DFT results

| Crystal | Symmetry | Case | Functional | Shortest H–In bond length, q = +2 [angstrom] | Distance of the H atom from the lattice site, charge +2 [angstrom] |
|---|---|---|---|---|---|
| wurtzite indium nitride | P6_3mc | H_N | DD-RSH-CAM | 2.26 | 0.08 |